{"compound": "layered perovskite K₂MnF₄", "system": "under uniaxial strain of +1.5% in the [110] direction", "method": "rev-vdW-DF2+U", "calculated band gap [eV]": 3.56}
{"compound": "orthorhombic TiSi₂O₆", "space_group": "C222", "system": "-2.4% [010] uniaxial strain, lateral dimensions fixed", "method": "DFT (LDA)", "energy relative to the unstrained cell [meV/atom]": 3.755, "uniaxial stress, positive in tension [GPa]": -3.281}
{"compound": "cubic Fe₃GaP", "space_group": "Pm-3m", "method": "DFT-PBE", "magnetic moment [μB/atom]": 1.21}
{"compound": "beta1-Cu3Al", "space_group": "Fm-3m", "method": "SevenNet-0 (machine-learned potential)", "volume [Å³/atom]": 12.4}
{"compound": "monoclinic LiAgH₂O₂", "space_group": "Pm", "method": "DFT-PBEsol", "calculated band gap [eV]": 0.00}
{"compound": "O3-NaCrO₂", "system": "under uniaxial strain of -3% in the [1-100] direction", "method": "DFT-PBE", "remark": "not the ground state", "magnetic moment [μB/atom]": 0.75}
{"compound": "trigonal Sb₂AlP₂As", "space_group": "P3m1", "method": "optB88-vdW", "remark": "doubtful: it relaxed to a cell whose proportions differ from the given one's by over 8%", "volume [Å³/atom]": 30.1}
{"compound": "FeSi-type CrSi", "system": "(001) in-plane biaxial strain of +2%", "method": "DFT-r2SCAN", "density of states within about 0.2 eV of the Fermi level [states/eV per atom]": 1.019, "energy relative to the unstrained cell [meV/atom]": 13.09, "mean in-plane stress, positive in tension [GPa]": 8.466}
{"compound": "tetragonal NbRu", "system": "+2.4% shear deformation between [110] and [001]", "method": "DFT-PBE", "density of states within about 0.2 eV of the Fermi level [states/eV per atom]": 1.201, "mean Fermi velocity [10⁵ m/s]": 4.462, "energy relative to the unstrained cell [meV/atom]": 1.560, "shear stress [GPa]": 1.243}
{"compound": "rhombohedral Ge₂Bi₂STe₄", "space_group": "R3m", "method": "rev-vdW-DF2", "formation energy [eV/atom]": -0.16}
{"compound": "orthorhombic ordered GeS₀.₅Se₀.₅", "space_group": "Amm2", "method": "rVV10", "electron effective mass [m_e]": 0.26}
{"compound": "orthorhombic HgCdSeTe", "space_group": "Pmm2", "method": "SevenNet-l3i5 (machine-learned potential)", "remark": "without LO-TO splitting", "highest zone-center phonon [cm-1]": 161}
{"compound": "InAlSb2", "space_group": "P-4m2", "method": "revTPSS", "calculated band gap [eV]": 0.77}
{"compound": "tetragonal Si₂C₃", "space_group": "I-4m2", "system": "under uniaxial strain of -1.2% in the [001] direction", "method": "LAK", "energy relative to the unstrained cell [meV/atom]": 2.049, "uniaxial stress, positive in tension [GPa]": -5.499}
{"compound": "tetragonal PbTiO3", "space_group": "P4mm", "system": "+2.4% biaxial strain in the (100) plane", "method": "DFT-PBE", "remark": "doubtful: it includes the strain energy of another functional's geometry", "energy relative to the unstrained cell [meV/atom]": -5.337}
{"compound": "cubic KPb₂", "space_group": "Fd-3m", "method": "DFT-PBEsol", "remark": "doubtful", "density of states within about 0.2 eV of the Fermi level [states/eV per atom]": 0.825}